First-principles data

Calculations on Ga substituting for Pt in PtZn7 (Fm-3m) (1 in 4) with optB88-vdW yield a density of states within about 0.4 eV of the Fermi energy of 0.300 states/eV per atom.
With r2SCAN+D3(BJ)-ATM, we obtain for rhombohedral scandium(II) oxide(11-20) surface (R-3m) (8.2-Å-thick slab) a specific surface energy of 1.39 J/m².
Calculations on orthorhombic Zr2ZnAl(010) surface (Amm2) (10.1-Å-thick slab) with r2SCAN+rVV10+SOC (remark: doubtful: it includes the strain energy of another functional's geometry) yield a specific surface energy of 2.00 J/m².
Calculations on tetragonal Pd12AuIn3 (P4/mmm) with BEEF-vdW yield a density of states within about 0.4 eV of the Fermi energy of 0.790 states/eV per atom.
With MGGAC, we obtain for monoclinic BaPdAsO5 (C2/c) a calculated largest energy gap near the Fermi level of 1.511 eV and a calculated energy separation between the highest filled and lowest empty states of 0.000 eV.
With PET-OMat-S+D3(BJ) (machine-learned potential), we obtain for bismuth-site lead in orthorhombic Bi2OS2 (Ibam) (1 out of 12) a substitutional energy of 0.23 eV.
Calculations on a (100) film of RhPd4Ni4 (thickness ≈ 8 Å, indices referred to the ordered cell, Pt substituted for the outermost Ni) with HSE06 yield a magnetization M of 0.70 Bohr magnetons per atom.
Calculations on silicon-site molybdenum in wurtz-stannite Cu2HgSiS4 (1 out of 4) with r2SCAN+D3(BJ)-ATM yield a substitutional energy of 1.20 eV.
Calculations on the (010) surface of MgCu2O3 (Pmmn) (4.7 Å film) with LDA+U yield a density of states within about 0.2 eV of the Fermi energy of 0.936 states/eV per atom.
With LDA, we obtain for W2Co3Ni3 (R32) (remark: doubtful: it includes the strain energy of another functional's geometry) a formation energy per atom of -0.08 eV per atom.
With rev-vdW-DF2, we obtain for tin-site lead (next to 2 Ge and 2 Si) in triclinic SnGe4Si (P1) (1 out of 4) (remark: doubtful: it includes the strain energy of another functional's geometry) a substitutional energy of 0.62 eV.
With HSE12s, we obtain for CaBiS2Br (C2/m) a calculated Eg (direct) of 2.864 eV.
Calculations on orthorhombic Ag7Cu3(010) surface (Amm2) (7.9-Å-thick slab) with r2SCAN+SOC yield a calculated band gap of 0.00 eV.
With r2SCAN+rVV10, we obtain for Ca4Fe4P4C3N (I4mm) a magnetization M of 0.34 Bohr magnetons per atom.
With PBEsol, we obtain for tetragonal CaRhN(110) surface (P4/mmm) (12.6-Å-thick slab) a specific surface energy of 0.84 J/m².
Calculations on the (100) surface of Ni7GaAs2 (I4/mmm) (3.6 Å film) with r²SCAN (remark: doubtful: the cells may differ in a second way, such as a distortion that only some of them made, so their differences needn't come from the stated change) yield a specific surface energy of 1.68 J/m².